Computed values

- 2-fold supercell of the Σ5(310) boundary in Cu with C segregated interstitially at positions 1 and 2: PET-MAD (a learned potential) mean segregation energy ΔE_seg per point defect -0.589 eV, specific grain-boundary energy 0.483 J/m2, grain-boundary free volume 0.509 Å